First-principles data

Compound	Symmetry	Case	Theory	Remark	Result
wurtzite gallium nitride	P6_3mc	aluminum-on-gallium substitution complexed with a calcium-on-gallium substitution (Al_{Ga}–Ca_{Ga}), charge +1, spin 1, about C1 symmetry, nucleus: N with 3 Ga at 1.96 to 1.98 Å and 1 Ca at 2.26 Å, 3.84 Å from the atom with the most spin	DD-PBE0 on HSE06 geometries	-	¹⁴N Fermi contact hyperfine constant 11.7 MHz; dipolar hyperfine coupling T of ¹⁴N (A∥ = A_iso + 2T) 16.4 MHz; ¹⁴N nuclear quadrupole coupling constant 3.45 MHz; atomic spin population (Voronoi partitioning) 0.689 electrons
cubic boron nitride	F-43m	carbon-on-boron substitution complexed with a magnesium-on-boron substitution (C_{B}–Mg_{B}), charge +1, spin 1/2, about Cs symmetry, nucleus: N with 3 B at 1.52 to 1.53 Å and 1 Mg at 1.85 Å, with the most spin	PBEsol on HSE06 geometries	-	¹⁴N Fermi contact hyperfine constant 9.53 MHz; dipolar hyperfine coupling T of ¹⁴N (A∥ = A_iso + 2T) 13.8 MHz; ¹⁴N nuclear quadrupole coupling constant -0.93 MHz; atomic spin population (Voronoi partitioning) 0.246 electrons
wurtzite aluminum nitride	P6_3mc	yttrium-on-aluminum substitution complexed with a nitrogen interstitial (Y_{Al}–N_{i}), charge +1, spin 1, about C1 symmetry, nucleus: N with 4 Al at 1.84 to 1.91 Å, 2.89 Å from the atom with the most spin	HSE	-	¹⁴N Fermi contact hyperfine constant 2.60 MHz; dipolar hyperfine coupling T of ¹⁴N (A∥ = A_iso + 2T) 0.86 MHz; ¹⁴N nuclear quadrupole coupling constant 0.39 MHz; EFG asymmetry parameter η 0.68; atomic spin population (Voronoi partitioning) 0.028 electrons; l = 0 projected spin population in the atom's PAW sphere 0.002 electrons
beta-silicon nitride	P6_3/m	vanadium-on-silicon substitution, charge 0, spin 1/2, about Cs symmetry, nucleus: N with 2 Si at 1.71 to 1.72 Å and 1 V at 1.84 Å, 1.84 Å from the atom with the most spin, mean of 3 alike	r²SCAN on HSE06 geometries	in a test radical the isotropic part was over 25% off the all-electron value	¹⁴N Fermi contact hyperfine constant -5.76 MHz; dipolar hyperfine coupling T of ¹⁴N (A∥ = A_iso + 2T) -1.50 MHz